DFT results

Compound, System, Method, Remark, Bader charge on O in the ground state [e], q_Bader(O) with the core hole (hole charge included) [e]
"hydroxylated α-cristobalite SiO₂(101) (single silanols, 4.9 OH/nm²)", "surface O atom (bonded to Si, and to Al of the adsorbate; 0.3 Å below the adsorbate-free surface's top heavy atom) beside the adsorbed product of the step O-AlMe(OiPr)* + H → O-AlMe(OCMe2)* + H2 (earlier: AlMe2(OiPr) monomer binds at O-H and loses Me as CH4), coverage 0.61 per nm²", r2SCAN on r2SCAN+rVV10 geometries, the product may have lower forms, -1.62, -0.89